Calculated properties

4H-SiC, vanadium substituting for Si paired with Ge substituting for Si, 4H polytype, charge 0, spin 1/2, on the hexagonal site of Si and the quasi-cubic site of Si, about Cs symmetry, nucleus: Si with 4 C at 1.87 to 1.89 Å, 3.05 Å from the atom with the most spin, mean of 2 alike by HSE (remark: the isotropic part lacks core polarization) => ²⁹Si isotropic hf coupling (A$_{xx}$ + A$_{yy}$ + A$_{zz}$)/3 -27.3 MHz, ²⁹Si anisotropic HFCC A$_{aniso}$ (A∥ = A$_{iso}$ + 2A_aniso) -1.64 MHz